Computed values

zirconium sulfide (ZrS3) (P2_1/m, no. 11) (+1% biaxial strain in the (001) plane) was studied in MACE-MPA-0+D3(BJ) (machine-learned potential), where its energy difference ΔE with respect to the unstrained lattice equals 1.719 meV/atom and its average in-plane stress (tensile positive) equals 1.304 GPa.
Within r²SCAN, B3 N1 P2 (Cmc2_1, no. 36) is found to have a crystal density of 3.098 g cm⁻³, an average nearest-neighbor distance of 1.776 Å, a cell parameter a of 3.005 Å, a b of 15.58 Å, a c-axis lattice parameter of 4.964 Å and a N-site bond length averaged over the 4 nearest neighbours of 1.708 Å.
intermetallic MnFe2Pd4Pt5 (Pmm2, no. 25) (+2% uniaxial strain along [010]) was studied in revPBE, where its electronic density of states near the Fermi level (within about 0.4 eV) equals 0.861 states/eV per atom, its spin polarization near the Fermi level equals -21.46 % and its highest spin magnetic moment among all atomic sites equals 3.790 Bohr magnetons.
Within PBE, Hg1 O4 S1 (Pmn2_1, no. 31) (on the lattice of CdSO4) is found to have an electron effective mass of 0.36 m0.
cinnabar-type HgO was studied in PBE+D4, where its ΔE_f equals -0.3 eV per atom. As measured, HgO (P3221) has a formation enthalpy of -89.54 kJ/mol (red hexagonal).
barium scandium tantalum oxide (Ba2ScTaO6) (Pmm2, no. 25) (-1% biaxial strain in the (010) plane) was studied in LAK, where its electron effective mass equals 0.48 m0.
Bi5 Ga6 Sb1 (Pmm2, no. 25) (+2.4% uniaxial strain along [100]) was studied in r²SCAN, where its longest Bi–X distance (X = first-shell neighbor) equals 2.765 Å and its average transverse strain equals -0.619 %.
Within PBE, PtAu (P-6m2) is found to have a mean atomic volume of 17 Å^3/atom.
Within GFN1-xTB (tight binding), Ge1 N8 Si5 (Pm, no. 6) (+4.5% biaxial strain in the (001) plane, other dimensions held) is found to have an orientationally averaged effective hole mass (harmonic average) of 1.872 m0, an energy difference ΔE with respect to the unstrained lattice of 56.83 meV/atom and an average in-plane stress (tensile positive) of 15.95 GPa.
Within RPBE, WC-type NbN (on the lattice of WN) is found to have an electronic density of states near the Fermi level (within about 0.2 eV) of 0.092 states/eV per atom.
scandium indium nitride (Sc3InN4) (C2/c, no. 15) was studied in PW91 (remark: doubtful: it includes the strain energy of another functional's geometry), where its ΔE_f equals -1.6 eV per atom.
Sc2CaHfO6 (R-3) (at 3 GPa) was studied in r²SCAN, where its orientationally averaged effective hole mass (harmonic average) equals 3.255 m0.
Within r²SCAN, intermetallic RhAl (P3m1, no. 156) is found to have a bulk elastic modulus of 159 GPa.
O4 Si1 Ti1 (P-3m1, no. 164) (on the lattice of GeSiO4) was studied in r²SCAN, where its orientationally averaged effective hole mass (harmonic average) equals 1.166 m0.
Within HSE06@PBE, antifluorite K2Te is found to have a computed E_g of 2.9 eV.
Within PBEsol, beta1-K2ThF6 is found to have a min. optical phonon freq. at Γ (imag. as negative) of 58.55 cm^-1, an ε_∞ (isotropic average) of 2.372, a long-wavelength refractive index n_∞ averaged over polarisation directions of 1.540 and an extraordinary minus ordinary refractive index of 0.043. Experiment gives K2ThF6 (phase not stated) a refractive index of 1.463 (at 589 nm, least principal value).
InGaPAs (P3m1) was studied in PBEsol, where its cell parameter a equals 4.062 Å, its c-axis lattice parameter equals 20.14 Å, its crystal density equals 5.027 g cm⁻³ and its average nearest-neighbor distance equals 2.453 Å.
FeMnPtNi (Pmmm) (+3% biaxial strain in the (001) plane) was studied in PBE, where its computed E_g equals 0.0 eV.
Within MACE-MPA-0 (machine-learned potential), Bi2 Cd1 Ge1 (I-42d, no. 122) is found to have a mean atomic volume of 36 Å^3/atom.
Within MACE-MPA-0 (machine-learned potential), TiCrAlC (P-3m1) (P3m1 order with 17% unlike pairs) is found to have a mean atomic volume of 12 Å^3/atom.
Sc2InAlN4 (R3m) (+1% biaxial strain in the (0001) plane) was studied in PBEsol, where its orientationally averaged effective hole mass (harmonic average) equals 0.608 m0, its energy difference ΔE with respect to the unstrained lattice equals 3.102 meV/atom and its average in-plane stress (tensile positive) equals 4.739 GPa.
Within r²SCAN, RbVCrO6 (Imma) (remark: doubtful) is found to have an orientationally averaged effective hole mass (harmonic average) of 0.897 m0.
Within r²SCAN, intermetallic TaNbCo6 (P-6m2, no. 187) is found to have an electronic density of states near the Fermi level (within about 0.2 eV) of 0.844 states/eV per atom.
Ge3 O8 Ti1 (Immm, no. 71) was studied in vdW-DF-cx (remark: doubtful), where its electron effective mass equals 0.45 m0.